Computed values

Compound  Space group  System  Method  Remark  Result  lab value
HfCoFeSi$_{2}$(100) surface  I$\bar{4}$m2  film 7.5 angstroms in thickness  PBEsol  -  density of states N(E) averaged over approximately E$_{F}$ ± 0.2 eV 0.806 states/eV per atom  -
Mo$_{5}$Ta$_{3}$  I4/mmm  -  r2SCAN  -  lattice constant a 4.526 Å; lattice constant c 12.80 Å; density 12.95 g/cm³; average nearest-neighbor distance ⟨d$_{NN}$⟩ 2.764 Å; closest atom–atom distance 2.760 Å  -
PdCaAs$_{2}$  P2$_{1}$/m  neutral Ca vacancy (V$_{Ca}$), 32-site supercell, all Δμ = 0 relative to the elemental phases  AM05  doubtful: it includes the strain energy of another functional's geometry  E$_{f}$ 3.37 eV  -
Ni$_{5}$Fe$_{4}$  -  (100)-oriented film, slab thickness ca. 11 Å, Miller indices {110} in the underlying cubic lattice, Ru substitution at the outermost Fe positions  PBEsol  -  density of states N(E) averaged over approximately E$_{F}$ ± 0.2 eV 1.263 states/eV per atom; spin polarization near E$_{F}$ -34.85 %; largest local magnetic moment (spin contribution) 2.732 μB  -
GeAsSe  C2/m  -  r2SCAN+D3(BJ)  -  calculated VBM–CBM gap 0.68 eV  -
NiBa$_{2}$N$_{2}$(001) surface  I4/mmm  film 18.9 angstroms in thickness  optB86b-vdW+U  doubtful: it includes the strain energy of another functional's geometry  surface energy γ 0.71 J/m2  -
V2ZnN  R-3m  -  PBEsol+DMFT  -  max. long-lived d moment (PM state) 0.219 μB; highest instantaneous on-site magnetic moment of the d electrons 1.867 μB; quasiparticle mass enhancement 1.344  -
Cu$_{3}$MnO$_{4}$  Fmmm  -  r2SCAN  -  largest local magnetic moment (spin contribution) 3.318 μB  -
Sn$_{2}$ZrS$_{2}$Se$_{4}$  P3m1  -  SCAN0  -  calculated widest gap in the density of states around E$_{F}$ 2.149 eV; calculated gap between the highest occupied and lowest unoccupied levels 2.149 eV  -
ReMn$_{3}$O$_{6}$(010) surface  P2$_{1}$/c  film 5.2 angstroms in thickness  r2SCAN+rVV10  not the ground state  magnetization M 1.40 μB/atom  -
ZnMgSe$_{2}$  Pmn2$_{1}$  -  PBEsol  -  lowest ω$_{opt}$(Γ) (< 0 if imaginary) 57.50 cm⁻¹  -
PbLi$_{2}$Na$_{2}$Sb$_{2}$(10$\bar{1}$1) surface  R$\bar{3}$m  film 8.4 angstroms in thickness  HSE06  -  electron affinity (EA) 3.13 eV  -
Ni$_{2}$NbSi$_{2}$  I4/mmm  -  LDA  -  density of states N(E) averaged over approximately E$_{F}$ ± 0.4 eV 0.579 states/eV per atom  -
InCu(100) surface  I4/m  film 4.7 angstroms in thickness  r2SCAN+SOC  -  E$_{vac}$ − E$_{F}$ 4.25 eV  -
NbTiZrN$_{3}$(110) surface  I4mm  film 8.8 angstroms in thickness  PBEsol  -  calculated VBM–CBM gap 0.00 eV  -
Ba$_{2}$SiO$_{2}$S$_{2}$  P2$_{1}$/m  As atom occupying a S lattice site (As$_{S}$) (5-fold site), substitution level 1/8  MS2  -  net spin magnetic moment per cell 1 μB; largest local magnetic moment (spin contribution) 0.339 μB  -
Mg4RhNi  P4/mmm  -  HSEsol  doubtful  density of states N(E) averaged over approximately E$_{F}$ ± 0.2 eV 0.325 states/eV per atom  -
Ti(11$\bar{2}$0) surface  R$\bar{3}$m  film 5.8 angstroms in thickness  r2SCAN  -  E$_{vac}$ − E$_{F}$ 3.28 eV  Ti (P63/mmc): work function 4.33 eV (clean surface in vacuum)
Sn$_{2}$TiS$_{2}$Se$_{4}$  P$\bar{3}$m1  Cl atom occupying a Se lattice site (Cl$_{Se}$) (next to 3 Ti), substitution level 1/16  r2SCAN+D3(BJ)  -  largest local magnetic moment (spin contribution) 0.310 μB  -
VMn$_{2}$GeN  I4/mcm  -  r2SCAN  doubtful  calculated VBM–CBM gap 0.00 eV  -
L12 Rh$_{3}$V  -  Ti atom occupying a vanadium lattice site (Ti$_{V}$), x_Ti = 25%  vdW-DF3-opt1  -  density of states N(E) averaged over approximately E$_{F}$ ± 0.4 eV 0.730 states/eV per atom  -
Cu$_{2}$PSe$_{4}$(101) surface  I$\bar{4}$2m  film 14.5 angstroms in thickness  PBEsol  -  density of states N(E) averaged over approximately E$_{F}$ ± 0.2 eV 0.754 states/eV per atom  -
SrAuCuGe2  I-4m2  (100) surface, 10.9 Å film  HSEsol  -  calculated VBM–CBM gap 0.00 eV  -
K$_{2}$SiAsP  Ima2  -  r2SCAN  -  density 2.480 g/cm³; average nearest-neighbor distance ⟨d$_{NN}$⟩ 2.725 Å; lattice constant a 6.218 Å; b-axis length 13.16 Å; lattice constant c 6.945 Å; average bond length from P to its 2 closest atoms 2.272 Å  -